C$_{4}$H$_{10}$CaN$_{2}$O$_{5}$ (space group No. 2) / r²SCAN+rVV10 / DOS effective mass m$_{d}$* of the conduction band 6.6 m_0 / N$_{C}$ (300 K) 4.3e+20 cm^-3 / energy distance from the lowest conduction band to the next 0.16 eV / effective mass of holes 4.5 m_0 / density of states effective mass of holes 4.4 m_0 / effective density of states for holes at room temperature 2.3e+20 cm^-3
Sr(O$_{2}$)Br$_{2}$ (space group No. 12) / r²SCAN+rVV10 / DOS effective mass m$_{d}$* of the conduction band 31 m_0 / N$_{C}$ (300 K) 4.3e+21 cm^-3 / energy offset of the next same-spin conduction band 0.03 eV / density of states effective mass of holes 37 m_0 / effective density of states for holes at room temperature 5.6e+21 cm^-3 / VB1–VB2 splitting in the spin channel of the VBM 0.01 eV
Na$_{2}$(NH$_{3}$)$_{3}$BC$_{3}$N$_{3}$ (space group No. 36) / r²SCAN+rVV10 / DOS effective mass m$_{d}$* of the conduction band 2.2 m_0 / N$_{C}$ (300 K) 8e+19 cm^-3 / energy distance from the lowest conduction band to the next 0.00 eV / effective mass of holes 3.2 m_0 / density of states effective mass of holes 4.3 m_0 / effective density of states for holes at room temperature 2.2e+20 cm^-3
barium gallium tin sulfide BaGa$_{2}$SnS$_{6}$ (space group No. 15) / r²SCAN+rVV10 / DOS effective mass m$_{d}$* of the conduction band 0.30 m_0 / N$_{C}$ (300 K) 4.2e+18 cm^-3 / energy distance from the lowest conduction band to the next 1.04 eV / effective mass of holes 1.4 m_0 / density of states effective mass of holes 1.9 m_0 / effective density of states for holes at room temperature 6.7e+19 cm^-3
LaCuTa$_{2}$O$_{7}$Cl (space group No. 123) / DFT (r2SCAN) / DOS effective mass m$_{d}$* of the conduction band 4.8 m_0 / N$_{C}$ (300 K) 2.6e+20 cm^-3 / energy offset of the next same-spin conduction band 0.76 eV / effective mass of holes 1.2 m_0 / density of states effective mass of holes 3.2 m_0 / effective density of states for holes at room temperature 1.4e+20 cm^-3
francium neptunium oxide FrNp$_{2}$O$_{7}$ (space group No. 10) / DFT (r2SCAN) / DOS effective mass m$_{d}$* of the conduction band 32 m_0 / N$_{C}$ (300 K) 4.5e+21 cm^-3 / energy offset of the next same-spin conduction band 0.81 eV / density of states effective mass of holes 32 m_0 / effective density of states for holes at room temperature 4.5e+21 cm^-3 / VB1–VB2 splitting in the spin channel of the VBM 0.47 eV
GaPSe$_{4}$ (space group No. 15) / r²SCAN+rVV10 / DOS effective mass m$_{d}$* of the conduction band 0.65 m_0 / N$_{C}$ (300 K) 1.3e+19 cm^-3 / energy distance from the lowest conduction band to the next 0.83 eV / effective mass of holes 2.7 m_0 / density of states effective mass of holes 3.9 m_0 / effective density of states for holes at room temperature 1.9e+20 cm^-3
CaCrAmO4 (space group P-1) / r²SCAN+U / DOS effective mass m$_{d}$* of the conduction band 19 m_0 / N$_{C}$ (300 K) 2.1e+21 cm^-3 / energy offset of the next same-spin conduction band 1.88 eV / ΔE from CBM to opposite-spin CBM 0.02 eV / effective mass of holes 31 m_0 / density of states effective mass of holes 16 m_0
CaCu$_{3}$Ga$_{2}$Sb$_{2}$O$_{12}$ (space group No. 201) / DFT (r2SCAN) / DOS effective mass m$_{d}$* of the conduction band 13 m_0 / N$_{C}$ (300 K) 1.2e+21 cm^-3 / energy offset of the next same-spin conduction band 0.00 eV / ΔE from CBM to opposite-spin CBM 0.28 eV / effective mass of holes 16 m_0 / density of states effective mass of holes 18 m_0
barium lanthanum gallium selenide Ba$_{2}$LaGaSe$_{5}$ (space group No. 36) / r²SCAN+rVV10 / DOS effective mass m$_{d}$* of the conduction band 0.33 m_0 / N$_{C}$ (300 K) 4.8e+18 cm^-3 / energy distance from the lowest conduction band to the next 0.47 eV / effective mass of holes 0.85 m_0 / density of states effective mass of holes 1.3 m_0 / effective density of states for holes at room temperature 3.8e+19 cm^-3
Rb3LiOsO4 (space group C2/c) / DFT (r2SCAN) / DOS effective mass m$_{d}$* of the conduction band 13 m_0 / N$_{C}$ (300 K) 1.2e+21 cm^-3 / energy offset of the next same-spin conduction band 0.00 eV / effective mass of holes 42 m_0 / density of states effective mass of holes 18 m_0 / effective density of states for holes at room temperature 1.9e+21 cm^-3
Nb-Ir-Cu-Ga compound NbIrCuGa (space group No. 216) / DFT (r2SCAN) / DOS effective mass m$_{d}$* of the conduction band 0.78 m_0 / N$_{C}$ (300 K) 1.7e+19 cm^-3 / energy distance from the lowest conduction band to the next 0.16 eV / effective mass of holes 1.1 m_0 / density of states effective mass of holes 4.8 m_0 / effective density of states for holes at room temperature 2.7e+20 cm^-3
C$_{10}$H$_{2}$Cl$_{4}$F$_{3}$NO$_{2}$ (space group No. 2) / r²SCAN+rVV10 / DOS effective mass m$_{d}$* of the conduction band 11 m_0 / N$_{C}$ (300 K) 8.7e+20 cm^-3 / energy distance from the lowest conduction band to the next 0.00 eV / effective mass of holes 6.3 m_0 / density of states effective mass of holes 7.6 m_0 / effective density of states for holes at room temperature 5.3e+20 cm^-3
manganese iron oxide Mn$_{5}$Fe$_{4}$O$_{12}$ (space group No. 2) / r²SCAN+U / DOS effective mass m$_{d}$* of the conduction band 3.9 m_0 / N$_{C}$ (300 K) 2e+20 cm^-3 / energy offset of the next same-spin conduction band 0.03 eV / ΔE from CBM to opposite-spin CBM 1.91 eV / effective mass of holes 5.4 m_0 / density of states effective mass of holes 4.6 m_0
Ni$_{3}$Mo$_{2}$O$_{8}$(TeO$_{3}$) (space group No. 12) / r²SCAN+U / DOS effective mass m$_{d}$* of the conduction band 11 m_0 / N$_{C}$ (300 K) 9.7e+20 cm^-3 / energy offset of the next same-spin conduction band 0.01 eV / effective mass of holes 6.1 m_0 / density of states effective mass of holes 6.3 m_0 / effective density of states for holes at room temperature 4e+20 cm^-3
potassium silver titanium bromide KAgTiBr$_{6}$ (space group No. 163) / r²SCAN+rVV10 / DOS effective mass m$_{d}$* of the conduction band 3.6 m_0 / N$_{C}$ (300 K) 1.7e+20 cm^-3 / energy distance from the lowest conduction band to the next 0.00 eV / effective mass of holes 7.3 m_0 / density of states effective mass of holes 17 m_0 / effective density of states for holes at room temperature 1.7e+21 cm^-3
barium lanthanum scandium oxide BaLa$_{2}$Sc$_{2}$O$_{7}$ (space group No. 136) / DFT (r2SCAN) / DOS effective mass m$_{d}$* of the conduction band 1.2 m_0 / N$_{C}$ (300 K) 3.3e+19 cm^-3 / energy distance from the lowest conduction band to the next 0.00 eV / effective mass of holes 7.0 m_0 / density of states effective mass of holes 10 m_0 / effective density of states for holes at room temperature 7.9e+20 cm^-3
KTl3(SeO3)2 (space group P-3m1) / DFT (r2SCAN) / DOS effective mass m$_{d}$* of the conduction band 3.1 m_0 / N$_{C}$ (300 K) 1.4e+20 cm^-3 / energy distance from the lowest conduction band to the next 0.19 eV / effective mass of holes 1.8 m_0 / density of states effective mass of holes 8.5 m_0 / effective density of states for holes at room temperature 6.2e+20 cm^-3
calcium zinc phosphide Ca$_{3}$ZnP (space group No. 62) / r²SCAN+rVV10 / DOS effective mass m$_{d}$* of the conduction band 3.3 m_0 / N$_{C}$ (300 K) 1.5e+20 cm^-3 / energy offset of the next same-spin conduction band 0.00 eV / effective mass of holes 2.0 m_0 / density of states effective mass of holes 4.1 m_0 / effective density of states for holes at room temperature 2.1e+20 cm^-3
Sr-In-Bi compound SrInBi (space group No. 156) / r²SCAN+rVV10 / DOS effective mass m$_{d}$* of the conduction band 1.0 m_0 / N$_{C}$ (300 K) 2.6e+19 cm^-3 / energy distance from the lowest conduction band to the next 0.77 eV / effective mass of holes 0.20 m_0 / density of states effective mass of holes 1.2 m_0 / effective density of states for holes at room temperature 3.3e+19 cm^-3
sodium calcium bismuth chloride NaCa$_{2}$BiCl$_{8}$ (space group No. 10) / r²SCAN+rVV10 / DOS effective mass m$_{d}$* of the conduction band 5.0 m_0 / N$_{C}$ (300 K) 2.8e+20 cm^-3 / energy distance from the lowest conduction band to the next 0.23 eV / effective mass of holes 2.1 m_0 / density of states effective mass of holes 3.5 m_0 / effective density of states for holes at room temperature 1.6e+20 cm^-3
gadolinium actinium vanadium oxide GdAcV$_{2}$O$_{8}$ (space group No. 119) / DFT (r2SCAN) / DOS effective mass m$_{d}$* of the conduction band 0.80 m_0 / N$_{C}$ (300 K) 1.8e+19 cm^-3 / energy offset of the next same-spin conduction band 0.58 eV / ΔE from CBM to opposite-spin CBM 0.07 eV / effective mass of holes 1.9 m_0 / density of states effective mass of holes 6.6 m_0
C$_{6}$H$_{20}$CuN$_{4}$O$_{6}$ (space group No. 2) / r²SCAN+rVV10 / DOS effective mass m$_{d}$* of the conduction band 12 m_0 / N$_{C}$ (300 K) 1e+21 cm^-3 / energy offset of the next same-spin conduction band 1.01 eV / ΔE from CBM to opposite-spin CBM 1.04 eV / density of states effective mass of holes 16 m_0 / effective density of states for holes at room temperature 1.6e+21 cm^-3
LiMoO$_{2}$(AsO$_{4}$) (space group No. 4) / DFT (r2SCAN) / DOS effective mass m$_{d}$* of the conduction band 2.5 m_0 / N$_{C}$ (300 K) 9.8e+19 cm^-3 / energy distance from the lowest conduction band to the next 0.15 eV / effective mass of holes 2.6 m_0 / density of states effective mass of holes 4.0 m_0 / effective density of states for holes at room temperature 2e+20 cm^-3
C$_{6}$H$_{4}$N$_{3}$Cl (space group No. 2) / r²SCAN+rVV10 / DOS effective mass m$_{d}$* of the conduction band 7.3 m_0 / N$_{C}$ (300 K) 4.9e+20 cm^-3 / energy distance from the lowest conduction band to the next 0.16 eV / effective mass of holes 4.5 m_0 / density of states effective mass of holes 6.8 m_0 / effective density of states for holes at room temperature 4.4e+20 cm^-3
CaAuScTe3 (space group P21/m) / r²SCAN+rVV10 / DOS effective mass m$_{d}$* of the conduction band 0.62 m_0 / N$_{C}$ (300 K) 1.2e+19 cm^-3 / energy distance from the lowest conduction band to the next 0.22 eV / effective mass of holes 0.24 m_0 / density of states effective mass of holes 0.45 m_0 / effective density of states for holes at room temperature 7.6e+18 cm^-3
Cs$_{2}$B$_{12}$Br$_{12}$ (space group No. 148) / r²SCAN+rVV10 / DOS effective mass m$_{d}$* of the conduction band 0.77 m_0 / N$_{C}$ (300 K) 1.7e+19 cm^-3 / energy distance from the lowest conduction band to the next 0.37 eV / effective mass of holes 20 m_0 / density of states effective mass of holes 6.3 m_0 / effective density of states for holes at room temperature 3.9e+20 cm^-3
aluminium metaphosphate (space group No. 165) / DFT (r2SCAN) / DOS effective mass m$_{d}$* of the conduction band 0.53 m_0 / N$_{C}$ (300 K) 9.8e+18 cm^-3 / energy distance from the lowest conduction band to the next 1.14 eV / effective mass of holes 5.1 m_0 / density of states effective mass of holes 8.2 m_0 / effective density of states for holes at room temperature 5.9e+20 cm^-3
C$_{6}$H$_{10}$N$_{4}$O$_{4}$ (space group No. 2) / r²SCAN+rVV10 / DOS effective mass m$_{d}$* of the conduction band 4.2 m_0 / N$_{C}$ (300 K) 2.2e+20 cm^-3 / energy distance from the lowest conduction band to the next 0.19 eV / density of states effective mass of holes 26 m_0 / effective density of states for holes at room temperature 3.4e+21 cm^-3 / splitting of the top two valence bands 0.01 eV
BiGeSbO$_{6}$ (space group No. 149) / DFT (r2SCAN) / DOS effective mass m$_{d}$* of the conduction band 0.45 m_0 / N$_{C}$ (300 K) 7.7e+18 cm^-3 / energy distance from the lowest conduction band to the next 1.62 eV / effective mass of holes 0.66 m_0 / density of states effective mass of holes 1.0 m_0 / effective density of states for holes at room temperature 2.6e+19 cm^-3
sodium calcium rhodium oxide NaCa$_{3}$RhO$_{6}$ (space group No. 167) / DFT (r2SCAN) / DOS effective mass m$_{d}$* of the conduction band 10 m_0 / N$_{C}$ (300 K) 8.2e+20 cm^-3 / energy offset of the next same-spin conduction band 0.00 eV / effective mass of holes 3.3 m_0 / density of states effective mass of holes 9.8 m_0 / effective density of states for holes at room temperature 7.7e+20 cm^-3
rubidium magnesium plutonium oxide Rb$_{4}$MgPu$_{3}$O$_{12}$ (space group No. 229) / DFT (r2SCAN) / DOS effective mass m$_{d}$* of the conduction band 8.5 m_0 / N$_{C}$ (300 K) 6.2e+20 cm^-3 / energy offset of the next same-spin conduction band 0.00 eV / ΔE from CBM to opposite-spin CBM 1.12 eV / effective mass of holes 1.3 m_0 / density of states effective mass of holes 1.2 m_0